1. near-interface dangling-bond defect on a Si atom bonded to three C atoms, in SiO₂ on the polar (0001)/(000-1) surfaces of 4H-SiC, 0.8 Å into the 4H-SiC from interface 1, the Si face, (0001), of 4H-SiC against SiO2, total charge +1, reaction: Si-H → bare Si + H in a nearby bond: HISS (remark: one path at one site in one model; an end point may not be fully relaxed; the same calculation in HSE06 missed its lab check) energy of the final state relative to the neutral passivated site alone and a hole at the valence edge of 4H-SiC 1.88 eV